Q: What does r²SCAN give for Al4PdNiSr2 (space group Amm2, no. 38)?
A: The theoretical energy gap is 0.00 eV.

Q: What does r2SCAN+rVV10 give for BaSeF (space group C2/m, no. 12)?
A: The theoretical energy gap is 2.15 eV.

Task: estimate the HSE06 result for EuSmLiS3 (space group C2/m, no. 12) (remark: 4f levels left out).
Answer: theoretical energy gap 0.77 eV

Q: What does HSE06 give for Li2SnP2O7 (space group P-1)?
A: The theoretical energy gap is 5.36 eV.

Q: What does HSE06 give for C4H5N9Zn (space group P21/c)?
A: The theoretical energy gap is 5.62 eV.

Task: estimate the r²SCAN result for Zn2AuMn (space group F-43m, no. 216).
Answer: theoretical energy gap 0.00 eV

Q: What does r²SCAN give for Cs3Rb2CeF9 (space group P-3m1)?
A: The theoretical energy gap is 1.91 eV.

Task: estimate the HSE06 result for BeCd4Te5 (space group I-4, no. 82).
Answer: theoretical energy gap 1.98 eV

Task: estimate the HSE06 result for NaYPO4F (space group C2/m, no. 12).
Answer: theoretical energy gap 7.52 eV

Q: What does HSE06 give for TiCrBa2Se6 (space group P-3m1, no. 164)?
A: The theoretical energy gap is 0.00 eV.

Q: What does HSE06 give for TlCsSiSeS2 (space group C2/m, no. 12)?
A: The theoretical energy gap is 3.11 eV.

Task: estimate the HSE06 result for C20H32Cl2MnN4O12 (space group P-1, no. 2).
Answer: theoretical energy gap 2.51 eV